First-principles data

According to PET-OMat-S (machine-learned potential), Zn₂SSe (space group Cm) has an E_rel (reference: Cm ordering, 44% unlike pairs) of 1.132 meV per atom.